Simulation summary

formula; system; functional; remark; result
nitrogen on the oxygen site with added fluorine near the interface of a-SiO2 on a-InGaZnO4; within non-crystalline InGaZnO4, 1.3 Å from interface no. 1; r²SCAN; "one site in one model; one charge is only metastable; the glass itself may hold the carrier; its depth differs with its charge; the same calculation in HSE06 missed its lab check"; (-1/-2) charge transition level above the VBM of amorphous InGaZnO4 1.66 eV
N on O's site near the interface of amorphous Al2O3 on amorphous InGaZnO4; 2.7 Å into the amorphous InGaZnO4 from interface 2, at a site bonded to 1 Ga + 2 In + 1 Zn; HSE; "one site in one model; one charge is only metastable; the glass itself may hold the carrier; includes a wider rearrangement of the stack; this method missed its lab check"; "(+1/0) charge transition level above the VBM of amorphous InGaZnO4 2.71 eV; Ec − E(+1/0), amorphous InGaZnO4 -0.08 eV; (+1/0) charge transition level above the VBM of amorphous Al2O3 2.60 eV; Ec − E(+1/0), amorphous Al2O3 2.83 eV"